Simulation summary

| compound | space group | case | method | remark | result |
|---|---|---|---|---|---|
| unpassivated Si(111) surface in the 2×2 adatom–rest-atom structure | - | Cl atom (bonded to Si of the surface) of reacted BCl3 (split into BCl2 (on Si) and Cl (on Si)), coverage 0.65 per nm² | r²SCAN+rVV10 | the real surface's full reconstruction is left out; other products may be lower | bond length Cl-Si (to the surface) 2.07 Å; height above the adsorbate-free surface's top heavy atom 2.3 Å |
| 4H-SiC | P63mc | As on Si's site next to Cl on C's site, 4H polytype, charge -1, C1 but nearly Cs symmetry | r²SCAN | - | bond length Cl-Si (the shortest at the defect) 2.129 Å; net spin moment 1 μB |